HSE06 hybrid DFT predicts that Ca4 Li1 Na1 O2 Sb2 [P2/m, no. 10] has an electron complexity factor (HSE06) of 1.7, a me* (HSE06, lightest direction) of 0.17 mₑ, a me* (HSE06, heaviest direction) of 1.98 mₑ, a minimum same-k energy spacing from the lowest conduction band to the next near the conduction band minimum in HSE06 of 0.38 eV, an assured n-type complexity factor calculated with the HSE06 hybrid functional of 1.7 and an assured electron density-of-states effective mass (HSE06) of 0.47 mₑ.
HSE06 hybrid DFT gives Ge1 In1 Se1 [R-3m, no. 166] an electron complexity factor (HSE06) of 0.9, a me* (HSE06, lightest direction) of 0.08 mₑ, a me* (HSE06, heaviest direction) of 0.08 mₑ, a minimum same-k energy spacing from the lowest conduction band to the next near the conduction band minimum in HSE06 of 0.87 eV, an assured n-type complexity factor calculated with the HSE06 hybrid functional of 0.9 and an assured electron density-of-states effective mass (HSE06) of 0.08 mₑ.
HSE06 hybrid DFT predicts that Al1 As1 Si4 [P3m1, no. 156] has an electron complexity factor (HSE06) of 9.4, a me* (HSE06, lightest direction) of 0.32 mₑ, a me* (HSE06, heaviest direction) of 0.35 mₑ, a minimum same-k energy spacing from the lowest conduction band to the next near the conduction band minimum in HSE06 of 0.23 eV, an assured n-type complexity factor calculated with the HSE06 hybrid functional of 9.4 and an assured electron density-of-states effective mass (HSE06) of 1.46 mₑ.
HSE06 hybrid DFT gives PbSe (lead(II) selenide) [I41/amd, no. 141] an electron complexity factor (HSE06) of 4.4, a me* (HSE06, lightest direction) of 0.14 mₑ, a me* (HSE06, heaviest direction) of 0.26 mₑ, a minimum same-k energy spacing from the lowest conduction band to the next near the conduction band minimum in HSE06 of 0.13 eV, an assured n-type complexity factor calculated with the HSE06 hybrid functional of 4.1 and an assured electron density-of-states effective mass (HSE06) of 0.39 mₑ.
HSE06 hybrid DFT gives ZnGa3ON3 [R3m] an electron complexity factor (HSE06) of 1, a me* (HSE06, lightest direction) of 0.20 mₑ, a me* (HSE06, heaviest direction) of 0.22 mₑ, a minimum same-k energy spacing from the lowest conduction band to the next near the conduction band minimum in HSE06 of 2.28 eV, an assured n-type complexity factor calculated with the HSE06 hybrid functional of 1 and an assured electron density-of-states effective mass (HSE06) of 0.21 mₑ.
HSE06 hybrid DFT gives Al1 B1 Be1 [F-43m, no. 216] an electron complexity factor (HSE06) of 3.8, a me* (HSE06, lightest direction) of 0.26 mₑ, a me* (HSE06, heaviest direction) of 0.26 mₑ, a minimum same-k energy spacing from the lowest conduction band to the next near the conduction band minimum in HSE06 of 1.19 eV, an assured n-type complexity factor calculated with the HSE06 hybrid functional of 3.8 and an assured electron density-of-states effective mass (HSE06) of 0.63 mₑ.
HSE06 hybrid DFT predicts that As8 Se3 Si6 [P3m1, no. 156] has an electron complexity factor (HSE06) of 1.3, a me* (HSE06, lightest direction) of 0.27 mₑ, a me* (HSE06, heaviest direction) of 0.87 mₑ, a minimum same-k energy spacing from the lowest conduction band to the next near the conduction band minimum in HSE06 of 0.46 eV, an assured n-type complexity factor calculated with the HSE06 hybrid functional of 1.3 and an assured electron density-of-states effective mass (HSE06) of 0.41 mₑ.
HSE06 hybrid DFT predicts that ZrSe3 (zirconium triselenide) [P21/m, no. 11] has an electron complexity factor (HSE06) of 5.4, a me* (HSE06, lightest direction) of 0.13 mₑ, a me* (HSE06, heaviest direction) of 5.57 mₑ, a minimum same-k energy spacing from the lowest conduction band to the next near the conduction band minimum in HSE06 of 0.19 eV, an assured n-type complexity factor calculated with the HSE06 hybrid functional of 5.4 and an assured electron density-of-states effective mass (HSE06) of 1.12 mₑ.
HSE06 hybrid DFT gives Hg2 P4 Si1 Sn1 [I-4, no. 82] an electron complexity factor (HSE06) of 0.9, a me* (HSE06, lightest direction) of 0.09 mₑ, a me* (HSE06, heaviest direction) of 0.10 mₑ, a minimum same-k energy spacing from the lowest conduction band to the next near the conduction band minimum in HSE06 of 0.90 eV, an assured n-type complexity factor calculated with the HSE06 hybrid functional of 0.9 and an assured electron density-of-states effective mass (HSE06) of 0.09 mₑ.
HSE06 hybrid DFT predicts that SiP [P63/mmc] has an electron complexity factor (HSE06) of 5.6, a me* (HSE06, lightest direction) of 0.25 mₑ, a me* (HSE06, heaviest direction) of 1.75 mₑ, a minimum same-k energy spacing from the lowest conduction band to the next near the conduction band minimum in HSE06 of 0.00 eV, an assured n-type complexity factor calculated with the HSE06 hybrid functional of 5.6 and an assured electron density-of-states effective mass (HSE06) of 1.12 mₑ.
HSE06 hybrid DFT predicts that HgP4 [R-3m] has an electron complexity factor (HSE06) of 9.8, a me* (HSE06, lightest direction) of 0.06 mₑ, a me* (HSE06, heaviest direction) of 0.43 mₑ, a minimum same-k energy spacing from the lowest conduction band to the next near the conduction band minimum in HSE06 of 0.73 eV, an assured n-type complexity factor calculated with the HSE06 hybrid functional of 9.8 and an assured electron density-of-states effective mass (HSE06) of 0.39 mₑ.
HSE06 hybrid DFT gives Mg2 S4 Ti1 [Cmmm, no. 65] an electron complexity factor (HSE06) of 2, a me* (HSE06, lightest direction) of 0.25 mₑ, a me* (HSE06, heaviest direction) of 3.99 mₑ, a minimum same-k energy spacing from the lowest conduction band to the next near the conduction band minimum in HSE06 of 0.96 eV, an assured n-type complexity factor calculated with the HSE06 hybrid functional of 2 and an assured electron density-of-states effective mass (HSE06) of 0.96 mₑ.
HSE06 hybrid DFT gives Ru1 Se1 Si1 [Pmn21, no. 31] an electron complexity factor (HSE06) of 1.4, a me* (HSE06, lightest direction) of 0.53 mₑ, a me* (HSE06, heaviest direction) of 2.17 mₑ, a minimum same-k energy spacing from the lowest conduction band to the next near the conduction band minimum in HSE06 of 0.19 eV, an assured n-type complexity factor calculated with the HSE06 hybrid functional of 1.4 and an assured electron density-of-states effective mass (HSE06) of 0.92 mₑ.
HSE06 hybrid DFT predicts that Al2 As3 Ga1 Si2 [R3m, no. 160] has an electron complexity factor (HSE06) of 8.4, a me* (HSE06, lightest direction) of 0.30 mₑ, a me* (HSE06, heaviest direction) of 0.64 mₑ, a minimum same-k energy spacing from the lowest conduction band to the next near the conduction band minimum in HSE06 of 0.27 eV, an assured n-type complexity factor calculated with the HSE06 hybrid functional of 8.4 and an assured electron density-of-states effective mass (HSE06) of 1.49 mₑ.